Simulation summary

formula; space group; system; functional; result
BiAlSe3; R3m; -; HSE06+D3(BJ); V/N 23.4 A^3/atom
Pt2NiGa; P4/mmm; [001]–[100] shear strain: +2.25%; SCAN+rVV10; magnetization M 0.23 μB per atom